Calculated properties

compound; symmetry; theory; remark; E_form [eV atom⁻¹]; experiment
Ti4PdAg; Cmmm; r²SCAN+rVV10; -; -0.2; -
Sc2LaCu; P4mm; HSE06 hybrid DFT; -; -0.1; -
Hf3Zr; Pmm2; HSE06 hybrid DFT; doubtful: it includes the strain energy of another functional's geometry; 0.0; -
Li4AgAu3O4; C2/m; HSE06 hybrid DFT; -; -0.9; -
BeCdHgS3; Cm; DFT (PBEsol); -; -0.6; -
AgGaSSe; C2/m; SCAN+rVV10; doubtful: it includes the strain energy of another functional's geometry; -0.2; -
Ca3Lu4O9; R32; MACE-MPA-0+D3(BJ) (machine-learned potential); -; -3.6; -
ullmannite-type IrSbSe; P213; DFT (PBEsol); -; -0.5; -
Sr2Ca2Cd2P2BiSb; Cm; DFT (PBEsol); -; -0.9; -
MoCu; P21/m; HSE06 hybrid DFT; doubtful: it includes the strain energy of another functional's geometry; 0.3; -
Li4IrCu; I422; DFT-LDA; -; 0.0; -
SrGa2Se2Te2; Cccm; PET-OMAD-S (machine-learned potential); -; -0.9; -
CsHf2N3; P-3m1; DFT-LDA; doubtful: it includes the strain energy of another functional's geometry; -1.9; -
Ti5Ru; P4/mmm; r2SCAN meta-GGA; -; -0.2; -
Al4PAs2Sb; P-4m2; DFT (PBEsol); -; -0.4; -
BaSrMg4In2Ga2; Amm2; r²SCAN+rVV10+SOC; -; -0.4; -
Ru2TaNbN4; P3m1; RPA@r²SCAN; -; -0.1; -
MgGa2; P6/mmm; HSE06 hybrid DFT; doubtful: it includes the strain energy of another functional's geometry; -0.1; MgGa2 (phase not stated): formation enthalpy = -27.72 kJ/mol (derived from measured fusion and liquid mixing enthalpies, fusion and mixing calorimetry)
BaSrZnAsSb; Pm; rev-vdW-DF2; -; -0.9; -
SnGe2Si6C; Cm; PET-MAD-S 1.6 (machine-learned potential); -; 0.2; -
SrCu2SiS4; I-42m; HSE06 hybrid DFT; -; -1.0; -
V4SnB2Se; P-6m2; r2SCAN meta-GGA; -; -0.5; -
MgZnCd2Te4; Cm; MACE-MPA-0 (machine-learned potential); -; -0.6; -
TiNbRu6; P4/mmm; r²SCAN+SOC; -; -0.2; -